{"formula": "Ge(110), with one H on each top Ge atom", "case": "etch step (*Ge)(*GeH)2GeH + CF2(g) → (*Ge)(*GeH)GeH-CF2-*GeH (CF2 inserting into the Ge-Ge chain bond), 1.36 nm² cell", "xc": "transition-state theory on RPBE//r2SCAN+rVV10", "remark": "r2SCAN+rVV10 missed its lab check on barriers; a barrierless path may exist", "log10 of the rate of crossing the barrier in s⁻¹ (from the gas at 1 Torr, per free site, 25 °C)": -14.3, "log10 of the rate of crossing the barrier in s⁻¹ (from the gas at 1 Torr, per free site, 250 °C)": -7.5, "log10 of the rate of crossing the barrier in s⁻¹ (from the gas at 1 Torr, per free site, 600 °C)": -3.8}
{"formula": "beta-Si3N4 (0001) surface bearing 6.0 NH2 and 6.0 NH per nm²", "case": "etch step (*N)2GeF2 + HF(g) → (*N)GeF3···*NH (HF adding across the Ge-N back bond; once the site has reacted with 1 HF; Ge in place of the reacting Si atom; the site also has a dative bond to *NH2), 1.50 nm² cell", "xc": "transition-state theory on RPBE//r2SCAN+rVV10", "remark": "r2SCAN+rVV10 missed its lab check on barriers", "log10 of the rate of crossing the barrier in s⁻¹ (from the gas at 1 Torr, per free site, 250 °C)": -1.5, "log10 of the rate of crossing the barrier in s⁻¹ (from the gas at 1 Torr, per free site, 600 °C)": -0.1, "log10 of the rate constant of crossing the barrier in s⁻¹ (from the adsorbed state, 25 °C)": -3.3, "log10 of the rate constant of crossing the barrier in s⁻¹ (from the adsorbed state, 250 °C)": 3.4, "log10 of the rate constant of crossing the barrier in s⁻¹ (from the adsorbed state, 600 °C)": 7.0}
{"formula": "GaN(0001) with 0.75 ML OH and 0.25 ML H2O on the uppermost Ga atoms (ML per top Ga)", "case": "reaction O-H* + TiCl4 → O-TiCl3* + HCl (first ligand exchange), 1.05 nm² cell", "xc": "transition-state theory on rev-vdW-DF2//r2SCAN+rVV10", "remark": "r2SCAN+rVV10 missed its lab check on barriers; a higher saddle may lie on the way; other bonds change too; the polar slab has an unscreened field; the saddle may be that of another motion", "log10 of the rate of crossing the barrier in s⁻¹ (from the gas at 1 Torr, per free site, 200 °C)": -0.7, "log10 of the rate of crossing the barrier in s⁻¹ (from the gas at 1 Torr, per free site, 300 °C)": -0.4, "log10 of the rate of crossing the barrier in s⁻¹ (from the gas at 1 Torr, per free site, 400 °C)": -0.2, "log10 of the rate constant of crossing the barrier in s⁻¹ (from the adsorbed state, 100 °C)": -4.3, "log10 of the rate constant of crossing the barrier in s⁻¹ (from the adsorbed state, 200 °C)": -0.5, "log10 of the rate constant of crossing the barrier in s⁻¹ (from the adsorbed state, 300 °C)": 2.0}
{"formula": "α-cristobalite SiO2(101) terminated by 4.9 non-geminal single silanol groups per nm²", "case": "reaction O-VO(OiPr)2* + H2O → O-V(OH)2(OiPr)2* (addition across a double bond; following O-H* + VO(OiPr)3 → O-VO(OiPr)2* + iPrOH; the grafted V is bonded to one O of the surface), 1.63 nm² cell", "xc": "transition-state theory on HSE06-D3(BJ)//r2SCAN+rVV10", "remark": "not checked against measurements; a higher saddle may lie on the way", "log10 of the rate of crossing the barrier in s⁻¹ (from the gas at 1 Torr, per free site, 100 °C)": -5.9, "log10 of the rate of crossing the barrier in s⁻¹ (from the gas at 1 Torr, per free site, 200 °C)": -4.5, "log10 of the rate of crossing the barrier in s⁻¹ (from the gas at 1 Torr, per free site, 300 °C)": -3.6, "log10 of the rate of crossing the barrier in s⁻¹ (from the gas at 1 Torr, per free site, 400 °C)": -2.9, "log10 of the rate constant of crossing the barrier in s⁻¹ (from the adsorbed state, 100 °C)": -4.0, "log10 of the rate constant of crossing the barrier in s⁻¹ (from the adsorbed state, 200 °C)": -0.7}